HfSiO4/Si(001), O atom (bonded to 2 Si at 1.61 to 1.64 Å with an angle of 134°; 0.8 Å into the amorphous HfSiO4 from the interface) in a stack
functional: r2SCAN ΔSCF on HSE06 geometries
remark: atoms' shifts narrowly missed their lab check; one small model of the interface
EB − ⟨EB⟩ for O 1s (average taken inside the amorphous HfSiO4): 0.56 eV